DFT results

| crystal | symmetry | case | method | remark | result |
|---|---|---|---|---|---|
| rhombohedral Sb2SSe2 | R-3m | two-dimensional (2D) nanosheet, 1 monolayer | r²SCAN+D3(BJ) | - | ionization energy 5.56 eV |
| hexagonal Ta4AlC3 | P6_3/mmc | - | HSE06 | - | density of states within about 0.4 eV of the Fermi level 0.266 states/eV per atom |
| orthorhombic CaBi2O4 | Fdd2 | (010) facet, film thickness 6.0 Å | PBEsol | - | mean distance to the nearest neighbour 2.140 Å; distance between the film's outermost nuclei 4.489 Å; shortest distance between two atoms 2.096 Å |
| tetragonal Cu2MoSe4 | P-42m | two-dimensional (2D) nanosheet, 2 layers thick | HSEsol | - | theoretical band gap 1.60 eV |
| triclinic VO2 | P-1 | (010) facet, film thickness 15.0 Å | HSE06 | doubtful: it includes the strain energy of another functional's geometry | surface energy 0.47 J/m2 |
| rhombohedral Li2TlBiCl6 | R-3 | - | PBEsol | - | lattice constant a 6.570 Å; lattice constant c 22.69 Å |
| cubic ordered Sr0.75Ca0.25O | Pm-3m | neutral helium interstitial, 32 atoms/cell | HSE06 | - | theoretical widest gap near the Fermi level 4.901 eV; theoretical gap between filled and empty levels 4.901 eV |
| tetragonal Y4RuNi3 | P4/mmm | (110) facet, film thickness 4.7 Å | r2SCAN | - | surface energy 1.20 J/m2 |
| cubic ordered SrTa0.5Nb0.5O3 | Fm-3m | - | mBEEF | - | theoretical band gap 0.00 eV |
| tetragonal ordered Hf0.5Zr0.25Ti0.25O2 | P-42m | neutral fluorine interstitial, 24 atoms per supercell, pure elements as reference | r2SCAN | - | defect formation energy 0.57 eV |
| rhombohedral Ta5Nb2Co6 | R-3m | - | PBEsol | - | elastic constant C33 420.0 GPa; elastic constant C44 91.66 GPa; Poisson's ratio (Hill average) 0.295; longitudinal speed of sound in a polycrystal 5.482 km/s; transverse speed of sound in a polycrystal 2.956 km/s; elastic Debye temperature 409.1 K |
| monoclinic Ta2MoS5Se | Cm | two-dimensional (2D) nanosheet, 2 layers thick | rVV10 | - | cleavage energy 0.50 J/m2 |
| monoclinic ordered SnS1.5Te0.5 | Pm | substitutional bismuth impurity at the tin site (site 2 of 4), 1/8 substitution | r²SCAN+rVV10 | - | density of states within about 0.4 eV of the Fermi level 0.194 states/eV per atom |
| rhombohedral SrPbSTe | R3m | - | LC-ωPBE | - | theoretical band gap 6.44 eV |
| orthorhombic Pd4Au | Immm | (001) facet, film thickness 20.8 Å | r²SCAN+SOC | - | density of states within about 0.2 eV of the Fermi level 1.707 states/eV per atom |
| trigonal LaScCuNi3 | P3m1 | - | r2SCAN | - | density of states within about 0.4 eV of the Fermi level 0.768 states/eV per atom |